Calculated properties

## Sb4As2S3 (P-3m1)
HSE06+D3 results
average volume per atom: 23.0 Å^3/atom

## germanium-III
HSE06 results
valence band complexity factor Nv*K* from HSE06: 12.7
minimum effective mass of holes over all directions at the HSE06 level: 0.22 m0
HSE06-calculated hole mass mh along the highest-mass direction: 0.72 m0
minimum vertical separation between the two highest valence bands near the VBM (HSE06): 0.04 eV
assured p-type complexity factor at the HSE06 level: 12.7
assured valence-band density of states effective mass at the HSE06 level: 1.59 m0